Q: What does r2SCAN give for hafnium niobium oxide (HfNb<sub>12</sub>O<sub>29</sub>) [I-4m2] (wavelength: 633, thickness: 10)?
A: The contrast of the reflectance between polarisations at 633 nm is 15 points, the mean absorption of a small sphere in water from 400 to 700 nm is 4.3 μm² per μm³, the mean absorption of a small sphere in water from 700 to 1350 nm is 25.2 μm² per μm³ and the mean ε2 of the transitions between bands from 800 to 2500 nm is 3.8.

Q: What does r2SCAN give for BaCa8Pd [P-31m]?
A: The contrast of the reflectance between polarisations at 633 nm is 3 points, the mean ε2 of the transitions between bands from 800 to 2500 nm is 32.2, the mean absorption of a small sphere in water from 700 to 1350 nm is 6.1 μm² per μm³ and the mean absorption of a small sphere in water from 400 to 700 nm is 67.5 μm² per μm³.

Q: What does r2SCAN give for Sc<sub>4</sub>ON<sub>3</sub> [Pm-3m]?
A: The contrast of the reflectance between polarisations at 633 nm is 0 points, the mean ε2 of the transitions between bands from 800 to 2500 nm is 3.2, the mean absorption of a small sphere in water from 700 to 1350 nm is 34.9 μm² per μm³ and the mean absorption of a small sphere in water from 400 to 700 nm is 5.4 μm² per μm³.

Q: What does r2SCAN give for calcium bismuth antimonide (Ca<sub>4</sub>BiSb<sub>3</sub>) [Pm-3m]?
A: The contrast of the reflectance between polarisations at 633 nm is 0 points and the redness a* less yellowness b* is 21.

Task: estimate the r2SCAN result for rock-salt ScSe.
Answer: contrast of the reflectance between polarisations at 633 nm 0 points, mean ε2 of the transitions between bands from 800 to 2500 nm 2.6, mean absorption of a small sphere in water from 700 to 1350 nm 9.7 μm² per μm³ and mean absorption of a small sphere in water from 400 to 700 nm 39.3 μm² per μm³

Q: What does r2SCAN give for lithium zirconium nitride (LiZr<sub>3</sub>N<sub>4</sub>) [Pm-3m]?
A: The contrast of the reflectance between polarisations at 633 nm is 0 points, the mean ε2 of the transitions between bands from 800 to 2500 nm is 0.1, the mean absorption of a small sphere in water from 700 to 1350 nm is 28.1 μm² per μm³ and the mean absorption of a small sphere in water from 400 to 700 nm is 5.9 μm² per μm³.

Task: estimate the r2SCAN result for lanthanum titanium tungsten oxide (La<sub>8</sub>Ti<sub>3</sub>W<sub>13</sub>O<sub>51</sub>) [P3m1] (wavelength: 633, thickness: 10).
Answer: contrast of the reflectance between polarisations at 633 nm 18 points, mean absorption of a small sphere in water from 400 to 700 nm 6.5 μm² per μm³, mean absorption of a small sphere in water from 700 to 1350 nm 45.2 μm² per μm³ and mean ε2 of the transitions between bands from 800 to 2500 nm 8.4

Task: estimate the r2SCAN result for the Ca-Pd compound Ca<sub>3</sub>Pd [Pnma].
Answer: contrast of the reflectance between polarisations at 633 nm 9 points, mean ε2 of the transitions between bands from 800 to 2500 nm 33.2, mean absorption of a small sphere in water from 700 to 1350 nm 5.9 μm² per μm³ and mean absorption of a small sphere in water from 400 to 700 nm 53.7 μm² per μm³

Q: What does r2SCAN give for Bi2InO6 [P42/mnm]?
A: The contrast of the reflectance between polarisations at 633 nm is 1 points, the mean ε2 of the transitions between bands from 800 to 2500 nm is 1.4, the mean absorption of a small sphere in water from 700 to 1350 nm is 11.7 μm² per μm³ and the mean absorption of a small sphere in water from 400 to 700 nm is 5.4 μm² per μm³.

Q: What does r2SCAN give for potassium tungsten oxide (K<sub>12</sub>WO<sub>6</sub>) [P-3]?
A: The contrast of the reflectance between polarisations at 633 nm is 8 points, the mean ε2 of the transitions between bands from 800 to 2500 nm is 6.2, the mean absorption of a small sphere in water from 700 to 1350 nm is 55.4 μm² per μm³ and the mean absorption of a small sphere in water from 400 to 700 nm is 10.5 μm² per μm³.

Q: What does r2SCAN+rVV10 give for Sc<sub>2</sub>SCl<sub>2</sub> [P-3m1]?
A: The contrast of the reflectance between polarisations at 633 nm is 0 points.

Q: What does r2SCAN give for neodymium bismuth oxide (Nd<sub>14</sub>Bi<sub>6</sub>O<sub>15</sub>) [Immm]?
A: The contrast of the reflectance between polarisations at 633 nm is 66 points and the redness a* less yellowness b* is 37.

Q: What does r2SCAN give for copper zinc selenide (CuZnSe<sub>2</sub>) [R3m]?
A: The contrast of the reflectance between polarisations at 633 nm is 33 points, the mean ε2 of the transitions between bands from 800 to 2500 nm is 11.6, the mean absorption of a small sphere in water from 700 to 1350 nm is 26.8 μm² per μm³ and the mean absorption of a small sphere in water from 400 to 700 nm is 12.0 μm² per μm³.

Task: estimate the r2SCAN result for cubic NbBaO<sub>3</sub>.
Answer: contrast of the reflectance between polarisations at 633 nm 0 points

Q: What does r2SCAN give for the Ca-Pd compound Ca<sub>9</sub>Pd [P-3m1]?
A: The contrast of the reflectance between polarisations at 633 nm is 2 points, the mean ε2 of the transitions between bands from 800 to 2500 nm is 31.7, the mean absorption of a small sphere in water from 700 to 1350 nm is 7.3 μm² per μm³ and the mean absorption of a small sphere in water from 400 to 700 nm is 64.6 μm² per μm³.

Q: What does r2SCAN+rVV10 give for Ag<sub>2</sub>Ba<sub>3</sub>Li<sub>2</sub>KPo<sub>2</sub>Te<sub>6</sub> [Cmm2]?
A: The contrast of the reflectance between polarisations at 633 nm is 32 points and the redness a* less yellowness b* is 35.

Task: estimate the r2SCAN+rVV10 result for bismuth mercury tantalum fluoride (Bi<sub>2</sub>Hg<sub>4</sub>TaF<sub>12</sub>) [P1].
Answer: contrast of the reflectance between polarisations at 633 nm 71 points

Task: estimate the r2SCAN result for Sn<sub>2</sub>PSe [R-3m].
Answer: contrast of the reflectance between polarisations at 633 nm 1 points, mean ε2 of the transitions between bands from 800 to 2500 nm 4.0, mean absorption of a small sphere in water from 700 to 1350 nm 5.5 μm² per μm³ and mean absorption of a small sphere in water from 400 to 700 nm 8.3 μm² per μm³

Q: What does r2SCAN give for magnesium titanium tungsten nitride (Mg<sub>3</sub>TiWN<sub>5</sub>) [Cm]?
A: The contrast of the reflectance between polarisations at 633 nm is 17 points, the mean ε2 of the transitions between bands from 800 to 2500 nm is 4.1, the mean absorption of a small sphere in water from 700 to 1350 nm is 10.2 μm² per μm³ and the mean absorption of a small sphere in water from 400 to 700 nm is 5.5 μm² per μm³.

Q: What does r2SCAN give for K3BaSi8 [P6/mmm]?
A: The contrast of the reflectance between polarisations at 633 nm is 15 points and the redness a* less yellowness b* is 35.

Q: What does r2SCAN+rVV10 give for Zr6Al5C9 [P63/mmc]?
A: The contrast of the reflectance between polarisations at 633 nm is 24 points.

Task: estimate the r2SCAN result for lutetium carbide (LuC) [Fm-3m] (wavelength: 633, thickness: 10).
Answer: contrast of the reflectance between polarisations at 633 nm 0 points

Task: estimate the r2SCAN result for rock-salt HfN.
Answer: contrast of the reflectance between polarisations at 633 nm 0 points, mean ε2 of the transitions between bands from 800 to 2500 nm 1.5, mean absorption of a small sphere in water from 700 to 1350 nm 0.5 μm² per μm³ and mean absorption of a small sphere in water from 400 to 700 nm 66.1 μm² per μm³

Task: estimate the r2SCAN result for scandium oxide (Sc<sub>3</sub>O<sub>4</sub>) [Pm-3m].
Answer: contrast of the reflectance between polarisations at 633 nm 0 points, mean ε2 of the transitions between bands from 800 to 2500 nm 0.1, mean absorption of a small sphere in water from 700 to 1350 nm 51.4 μm² per μm³ and mean absorption of a small sphere in water from 400 to 700 nm 8.4 μm² per μm³